compound & case & method & remark & log₁₀ of the equilibrium fractional surface coverage of the undissociated molecule at 400 °C, reactions excluded \\
\hline
amorphous SiO$_2$ surface with an OH density of 4.1 nm⁻² & MoO2Cl2 adsorbed on a full inhibitor layer of (3-aminopropyl)triethoxysilane (bound by APTES + H* → SiC7H18NO2* + C2H6O; 1.4 per nm²), less one molecule per cell,, surface cell area 1.45 nm², p = 10 Pa & transition-state theory on r²SCAN+rVV10 & not checked against measurements; one patch of a glass that a learned potential made; the slab has a lower form; with estimated vibrations & -5.1 \\